MACE-MPA-0 (machine-learned potential) predicts that a neutral Y-site vacancy (V$_{\mathrm{Y}}$) in Y$_3$TlP$_4$ (Pm$\bar{3}$m, cubic) (32-site supercell, all Δμ = 0 relative to the elemental phases) has a defect formation energy of 5.50 eV. DFT (PBEsol) gives a neutral O-site vacancy (V$_{\mathrm{O}}$) (next to 3 Sn) in Sn$_3$SiO$_8$ (Cmmm, orthorhombic) (24-site supercell, all Δμ = 0 relative to the elemental phases) a defect formation energy of 4.08 eV. TPSS predicts that calcium molybdate (I4$_1$/amd, tetragonal) has an average electron effective mass of 1.27 m₀. DFT (PBEsol) predicts that In$_2$Ga$_2$AlP$_5$ (Cm, monoclinic) has a volume per atom of 22.1 Å^3/atom.